Calculated properties

Q: What does r²SCAN+rVV10, for the best-conducting or the mean polarisation give for CaMgBi [I4/mmm]?
A: The photon energy at which transitions between bands give an ε2 of 1 for the best-conducting or the mean polarisation is 0.77 eV.

Task: estimate the r²SCAN, for the best-conducting or the mean polarisation result for La5Te7 [C2/m].
Answer: photon energy at which transitions between bands give an ε2 of 1 for the best-conducting or the mean polarisation 1.23 eV and energy of the lowest plasmon for the best-conducting or the mean polarisation 0.77 eV

Q: What does r²SCAN, for the best-conducting or the mean polarisation give for MoSi2-type TaNi2?
A: The photon energy at which transitions between bands give an ε2 of 1 for the best-conducting or the mean polarisation is 0.36 eV.

Task: estimate the r²SCAN+rVV10, for the best-conducting or the mean polarisation result for L11 AgSbTe2.
Answer: photon energy at which transitions between bands give an ε2 of 1 for the best-conducting or the mean polarisation 0.73 eV

Q: What does r²SCAN, for the best-conducting or the mean polarisation give for TbAu2Si2 [I4/mmm]?
A: The photon energy at which transitions between bands give an ε2 of 1 for the best-conducting or the mean polarisation is 0.30 eV.

Task: estimate the r²SCAN, for the best-conducting or the mean polarisation result for Sr2Zn6Si3 [P-62m].
Answer: photon energy at which transitions between bands give an ε2 of 1 for the best-conducting or the mean polarisation 0.40 eV

Task: estimate the r²SCAN, for the best-conducting or the mean polarisation result for La4B2N5 [C2/m].
Answer: photon energy at which transitions between bands give an ε2 of 1 for the best-conducting or the mean polarisation 0.92 eV and energy of the lowest plasmon for the best-conducting or the mean polarisation 0.88 eV

Task: estimate the r²SCAN+rVV10, for the best-conducting or the mean polarisation result for Sr4LaTe5 [I4/mmm].
Answer: photon energy at which transitions between bands give an ε2 of 1 for the best-conducting or the mean polarisation 1.14 eV and energy of the lowest plasmon for the best-conducting or the mean polarisation 0.94 eV